Calculated properties

We ran HSE06 on an N vacancy near the interface of SiO2 on the polar faces of GaN (0.7 Å into the GaN from interface 2, the N face, (000-1), of GaN against SiO2, at a site bonded to 3 Ga + 1 Si) (remark: one site in one model; one charge is only metastable; the defect moves or rebonds away from this site; this method missed its lab check) and found that its thermodynamic charge transition level ε(+1/0) referenced to the GaN valence band maximum is 4.38 eV, its distance below the GaN CBM of the Fermi level at which charge states +1 and 0 have equal formation energy is -1.16 eV, its thermodynamic charge-state transition energy (+1/0) measured from the valence band top of amorphous SiO2 is 5.43 eV, its trap depth below the conduction band of amorphous SiO2, +1/0 transition is 2.04 eV, its thermodynamic charge transition level ε(+1/-1) referenced to the GaN valence band maximum is 3.61 eV and its distance below the GaN CBM of the Fermi level at which charge states +1 and -1 have equal formation energy is -0.40 eV. We ran TASK on N substituting for O near the interface of Al2O3 on GaN(0001) (a-Al2O3/GaN(000-1) N-face, interface 2, 1.1 Å into the a-Al2O3, site bonded to 3 Al) (remark: one site in one model; one charge is only metastable; the same calculation in HSE06 missed its lab check) and found that its thermodynamic charge transition level ε(+1/0) referenced to the GaN valence band maximum is -0.16 eV. We ran r²SCAN on Si3N4/GaN(1-100) interface with a nearby nitrogen vacancy (0.5 Å into GaN from interface no. 2, site having 3 Ga and 1 Si atoms as bonding partners) (remark: one site in one model; the same calculation in HSE06 missed its lab check) and found that its thermodynamic charge transition level ε(+1/0) referenced to the GaN valence band maximum is 1.77 eV and its thermodynamic charge transition level ε(0/-1) referenced to the GaN valence band maximum is 1.90 eV.